First-principles data

| Crystal | Space group | Case | Method | Remark | Result | lab value |
|---|---|---|---|---|---|---|
| BaCuF4 | Cmc21, #36 | point defect V_Ba^{0}, 24-atom simulation cell | GGA-PBEsol | doubtful | calculated largest eigenvalue gap in the neighborhood of the Fermi level 4.140 eV; calculated ε(lowest unoccupied) − ε(highest occupied) 0.278 eV | - |
| Zn3CdSe4 | P-43m | - | GGA-PBE | - | isotropic shear modulus μ (Hill approximation) 22.30 GPa; Young's modulus (Voigt–Reuss–Hill average) 58.66 GPa; elastic stiffness constant C11 71.60 GPa; elastic stiffness constant C12 43.69 GPa; elastic stiffness constant C44 30.53 GPa; Poisson's ratio (Hill) 0.316 | - |
| ordered Zr0.5Ti0.5N | R-3m, #166 | (10-10)-oriented surface, film 5.3 angstroms in thickness | GGA-PBE | - | DOS within ~0.2 eV of E_F 0.533 states/eV per atom | - |
| Mg2SSe | P4/mmm | (110) surface, 5.3 Å film | r2SCAN+rVV10 | - | E_vac − E_CBM 2.54 eV | - |
| ZnWO4 | P2/c | (001) surface, 5.0 Å film | GGA-PBEsol | - | VBM depth below vacuum 7.91 eV | - |
| Mo6C5 | C2/m, #12 | (110)-oriented surface, film 13.2 angstroms in thickness | r²SCAN | - | E_surf 1.79 J/m2 | - |
| VCrO2Cl2 | - | 2D sheet | GGA-PBE | - | length of lattice vector a 3.266 angstrom; b 3.836 angstrom; mean nearest-neighbour (NN) spacing 2.104 angstrom; thickness t measured between outermost atomic centres 5.154 angstrom; average distance d_avg from Cr to the 4 nearest atoms 2.020 angstrom; average distance d_avg from V to the 4 nearest atoms 2.028 angstrom | - |
| ordered Cd0.5Zn0.5S | P3m1, #156 | (11-20)-oriented surface, film 3.9 angstroms in thickness | PET-OMAD-S (machine-learned potential) | - | E_surf 0.33 J/m2 | - |
| SnSTe | P3m1, #156 | 2D sheet, 4 ML | PBEsol+D3 | - | DOS within ~0.2 eV of E_F 0.333 states/eV per atom | - |
| CuInGeSe4 | I-4, #82 | point defect V_In^{0}, 35-atom simulation cell | GGA-PBEsol | - | calculated largest eigenvalue gap in the neighborhood of the Fermi level 0.713 eV; calculated ε(lowest unoccupied) − ε(highest occupied) 0.000 eV | undoped CuInGeSe4 (tetragonal): band gap = 1.26 eV |
| Ge3Si2C | Cm | (010) surface, 3.6 Å film | r²SCAN | - | VBM depth below vacuum 5.11 eV | - |
| ordered Si1.5Ge0.5C | C2221, #20 | (110)-oriented surface, film 13.6 angstroms in thickness | GGA-PBEsol | - | VBM depth below vacuum 4.77 eV | - |
| CdI2-type MgI2 | P-3m1 | sheet, 1 layer | r2SCAN+D3(BJ) | - | VBM depth below vacuum 6.74 eV | - |
| B20 MnSi | - | point defect Si_Mn^{0}, 32-atom simulation cell | r²SCAN | - | mean outward displacement of first-shell atoms from the defect site 0.023 angstrom; displacement d_max of the most displaced host atom 0.162 angstrom | - |
| La3YO6 | P3m1, #156 | point defect Cu_i^{0}, 30-atom cell, chemical potentials of the pure elements | MACE-MPA-0 (machine-learned potential) | - | E_form 3.20 eV | - |
| Bi3InS3Se3 | Cm, #8 | point defect P_Se (next to 6 Bi), substituted fraction x = 1/9 | LDA | doubtful | net magnetic moment of the simulation cell (spin only) 0.486 μ_B; largest local spin magnetic moment μ_spin 0.040 μ_B | - |